DFT results

Task: estimate the transition-state theory on r²SCAN+rVV10 result for the reaction O-H* + HfCl4 → O-HfCl3* + HCl at a full inhibitor layer of (tert-butyl)(dimethylamino)dimethylsilane (bound by SiMe2(tBu)(NMe2) + H* → SiC6H15* + C2H7N; 2.1 per nm²), less one molecule per cell, on amorphous SiO2 with 4.1 OH per nm² (1.45 nm² cell, gas at 10 Pa) (remark: not checked against measurements; one patch of a glass that a learned potential made; the slab has a lower form; with estimated vibrations).
Answer: activation energy for reaction out of the adsorbed state from the Arrhenius equation at 250 °C 0.54 eV, base-10 logarithm of the Arrhenius A factor for reaction from the adsorbed precursor state in s⁻¹ at 250 °C 13.1, lg(k/s⁻¹) for the reaction starting from the adsorbed state, 250 °C 7.9, base-10 logarithm of the reverse rate coefficient in s⁻¹ at 250 °C 11.6 and log10 of the reactive sticking probability at 250 °C 0.0

Task: estimate the transition-state theory on ωB97M-V//r²SCAN+rVV10 result for the reaction O-H* + GeCl4 → O-GeCl3* + HCl on amorphous HfO2 surface with an OH density of 6.7 nm⁻² (lateral cell area 1.19 nm², under 10 Pa of gas) (remark: r2SCAN+rVV10 missed its lab check on sticking probabilities; a higher saddle may lie on the way; one patch of a glass that a learned potential made; the saddle may be that of another motion).
Answer: activation energy for reaction out of the adsorbed state from the Arrhenius equation at 250 °C 0.49 eV, lg(k/s⁻¹) for the reaction starting from the adsorbed state, 250 °C 9.8 and log10 of the reactive sticking probability at 250 °C 0.0

Q: What does transition-state theory on rev-vdW-DF2//r²SCAN+rVV10 give for the reaction [CH3O3S]* + MoO2Cl2 → Cl* + [CH3O3S]MoO2Cl* at a full inhibitor layer of methanesulfonic acid (bound by MeSO3H → CH3SO3* + ½ H2; 5.6 per nm²) on bare TiN(100) (1.78 nm² cell, gas at 10 Pa) (remark: not checked against measurements; from a constrained structure, not a true saddle; its electronic state is in doubt; with estimated vibrations)?
A: The activation energy for reaction out of the adsorbed state from the Arrhenius equation at 400 °C is 4.62 eV and the lg(k/s⁻¹) for the reaction starting from the adsorbed state, 400 °C is -24.0.